Calculated properties

Formula  Symmetry  Case  Method  Remark  Result  measured
Sr2HFBr2  P-4m2  -  PET-MAD-S 1.6 (machine-learned potential)  -  elastic constant C44 27.76 GPa; Hill-averaged Poisson ratio 0.265; polycrystalline longitudinal sound velocity 3.870 km/s; S-wave velocity of the polycrystalline material 2.188 km/s; elastic Debye temperature θD 259.1 K  -
RhRuZrMg  P4/nmm  -  AM05  -  electronic DOS in a window of about ±0.4 eV centered on the Fermi energy 0.461 states/eV per atom  -
IrV5  Cmmm  -  DFT (PBEsol)  -  electronic DOS in a window of about ±0.2 eV centered on the Fermi energy 0.788 states/eV per atom  -
In2Ni3Te2  C2/m  -  r2SCAN meta-GGA  -  mean atomic volume 19 Å3/atom  -
Mn2SmGe2  I4/mmm  -  PBEsol+SOC  -  electronic DOS in a window of about ±0.2 eV centered on the Fermi energy 2.188 states/eV per atom; largest single-site spin moment (m_max) 5.253 μ_B; largest magnitude of the atomic orbital moment μL 1.883 μ_B  -
Co2GdGe2  I4/mmm  sheared by +1.5% between the [001] and [100] axes  PBEsol+SOC  -  electronic DOS in a window of about ±0.4 eV centered on the Fermi energy 0.752 states/eV per atom; largest single-site spin moment (m_max) 6.772 μ_B; largest magnitude of the atomic orbital moment μL 0.049 μ_B  -
GeTiS2Te2  P-3m1  -  r2SCAN+rVV10  -  electronic DOS in a window of about ±0.2 eV centered on the Fermi energy 0.292 states/eV per atom  -
C40 CrSi2  P6_222  uniaxial strain ε = +0.5% along [0001]  SevenNet-l3i5 (machine-learned potential)  -  frequency of the lowest Γ-point optical mode (negative values denote imaginary frequencies) 122.7 1/cm  -
SiH3F2NOS  P-1  at 0.5 GPa  HSE06+D3  doubtful  reciprocal of the direction-averaged inverse hole effective mass 3.050 m_e  -
FePt6Au  P4/mmm  -  MACE-MPA-0 (machine-learned potential)  without LO-TO splitting  ω_max(Γ) 196 1/cm  -
KCs3O8  C2  -  OFR2  doubtful: it includes the strain energy of another functional's geometry  enthalpy of formation -0.9 eV atom⁻¹  -
MgY2Ni4Ge3  P-4m2  -  OFR2  doubtful: it includes the strain energy of another functional's geometry  enthalpy of formation -0.6 eV atom⁻¹  -
SO3  P-42_1c  -  r2SCAN+D3(BJ)  -  volumetric mass density 2.566 g/cm³; average distance from each atom to its closest neighbor 1.455 Å; lattice parameter along the a axis 9.198 Å; c 4.898 Å; average of the 2 shortest interatomic distances from the S site 1.400 Å  SO3 (phase not stated): density = 2.29 g/cm³ (298 K)
Sc4AsSe3  I4/mmm  -  DFT (PBEsol)  -  electronic DOS in a window of about ±0.2 eV centered on the Fermi energy 0.493 states/eV per atom; Hill shear modulus 49.35 GPa; VRH-averaged elastic modulus E 125.3 GPa; elastic constant C11 219.6 GPa; elastic constant C12 30.49 GPa; elastic constant C13 28.26 GPa  -
Ni4Ca3Sr  P3m1  -  PET-OMat-S (machine-learned potential)  -  bulk modulus 31 GPa  -
hexagonal Fe3Ge  -  -  r2SCAN meta-GGA  -  calculated band-gap energy 0.0 eV  -
CdScCsF6  P312  -  r2SCAN meta-GGA  -  volumetric mass density 3.648 g/cm³; average distance from each atom to its closest neighbor 2.166 Å; lattice parameter along the a axis 5.837 Å; c 6.236 Å; average of the 6 shortest interatomic distances from the Cd site 2.245 Å  -
BaSrAl4Te4Se4  C222  -  DFT (PBEsol)  -  calculated Eg (direct) 2.447 eV  -
RuTi2Ge2  P4/mbm  -  DFT (PBEsol)  -  bulk modulus 171 GPa  -
NbRb2O3F  I4mm  -  BLYP  -  calculated Eg (direct) 2.582 eV  -
Ti3HfBe8  Fmmm  -  PET-MAD-S 1.6 (machine-learned potential)  -  frequency of the lowest Γ-point optical mode (negative values denote imaginary frequencies) -141.8 1/cm  -
AgNi3  Pm-3m  -  EAM (force field)  -  bulk modulus 122 GPa  -
Zn2GePbAs4  I-42m  -  MACE-MPA-0 (machine-learned potential)  -  Hill shear modulus 21.03 GPa; VRH-averaged elastic modulus E 55.92 GPa; elastic constant C11 70.25 GPa; elastic constant C12 45.10 GPa; elastic constant C13 45.90 GPa; elastic constant C33 79.24 GPa  -
TiHf2Se6  C2/m  uniaxial strain ε = +1% along [010]  r2SCAN meta-GGA  -  calculated Eg (direct) 0.271 eV  -